Simulation summary

r²SCAN predicts that Pb_{Sn} in ZnSnPSb [I2_12_12_1] (1 in 8) has a lattice constant a of 5.970 Å, a lattice constant b of 5.999 Å, a lattice constant c of 12.06 Å, a mean distance from the doped site to its 4 nearest neighbours of 2.763 Å and a change in volume per atom of 0.633 %.

GGA-PBEsol gives the (11-20) surface of Pd2AsTe [P-6m2] (9.9 Å film) (remark: doubtful) a density of states within about 0.2 eV of the Fermi level of 0.506 states/eV per atom.

r2SCAN+SOC gives WMoC2 [Imm2] a density of states within about 0.4 eV of the Fermi level of 0.181 states/eV per atom.

HSE predicts that Zr_{V} in V2MoIr [Fm-3m] (1 in 16) has a density of states within about 0.4 eV of the Fermi level of 0.749 states/eV per atom.

LDA+SOC predicts that FeIn2S4 [I-42m] has a density of states within about 0.2 eV of the Fermi level of 0.443 states/eV per atom, a largest spin moment on one atom of 3.091 μB and a largest orbital moment on one atom, in size of 0.106 μB.

GGA-PBEsol predicts that Gd substituting for Ti in TiO2-II [Pbcn] (1 in 8) has a substitution energy of 1.94 eV.

DFT-LDA gives V_{Ag}^0 (site 4 of 4) in Ag7Cu [P-1] (24-atom cell) (remark: doubtful: the k-mesh, or the interpolation on it, may be too coarse) a density of states within about 0.4 eV of the Fermi level of 0.259 states/eV per atom.

r2SCAN+rVV10 predicts that Cr substituting for Mg (4-fold site) in Mg3BN3 [P63/mmc] (1 in 18) has a net spin moment of the cell of 4 μB and a largest spin moment on one atom of 3.041 μB.

r²SCAN predicts that Sc6Zn5Si [Cmmm] has a density of states within about 0.4 eV of the Fermi level of 0.636 states/eV per atom.

r²SCAN gives O_{C} (site 1 of 2) in Nb4AlC3 [P6_3/mmc] (4.17% O) a density of states within about 0.4 eV of the Fermi level of 0.336 states/eV per atom.

r²SCAN gives a (1 0 0)-oriented Si2CSn surface [Fmm2] (9.2 Å film) an ionization potential of 5.02 eV.

HSE predicts that a (1 0 0)-oriented CsPb2Cl5 surface [Immm] (6.5 Å film) has a calculated smallest direct gap of 4.192 eV.

r²SCAN gives Sr2CdGe2OS6 [P-421m] a mean electron effective mass of 0.28 electron masses.

HSE gives CdHg3S2Te2 [Amm2] a formation energy of -0.31 eV per atom.

GGA-PBEsol gives CaPd4P2 [P4_2/mnm] a density of states within about 0.4 eV of the Fermi level of 0.503 states/eV per atom.

sX-LDA predicts that the (010) surface of Ge3Si [P21/m] (11.8 Å film, hydrogen-capped) has a calculated band gap of 1.14 eV.

DFT-LDA gives a (11-20)-oriented NaBeP surface [P-6m2] (14.6 Å film) (remark: doubtful: it includes the strain energy of another functional's geometry) a surface energy of 1.08 J/m².

r²SCAN gives a (11-20)-oriented Mg4Pd2GaAl surface [P-6m2] (6.6 Å film) a mean distance to the nearest neighbour of 2.646 Å, a distance between the film's outermost nuclei of 4.749 Å and a shortest distance between two atoms of 2.416 Å.

HSE predicts that Hf2Zr2Ir2CoNi [P-4m2] has a net magnetic moment of 0.26 μB per atom.

r2SCAN+D3(BJ)-ATM gives a (0001)-oriented Pt2Cu surface [P6_3/mmc] (19.7 Å film) (remark: doubtful) a density of states within about 0.2 eV of the Fermi level of 0.900 states/eV per atom.

r²SCAN gives CdMgZn3O5 [P1] a mean electron effective mass of 0.21 electron masses.

HSE03 predicts that a (1 1 0)-oriented BaPt2Sb2 surface [C2/m] (19.1 Å film) has a density of states within about 0.2 eV of the Fermi level of 0.429 states/eV per atom.

GGA-PBEsol predicts that Cd_{Ag} (13-fold site) in Pd2Ag7 [P-62m] (1 in 21) has a density of states within about 0.4 eV of the Fermi level of 0.321 states/eV per atom.

PBEsol+D3(BJ) predicts that a neutral Rb interstitial in RbCl2 [I4/mmm] (30-atom cell) (remark: doubtful) has a net spin moment of the cell of 0.370 μB and a largest spin moment on one atom of 0.049 μB.